tetragonal W2Nb2Ge3Si5 (space group P4mm) | r2SCAN | intrinsic resistivity at 300 K 17.7 μΩ-cm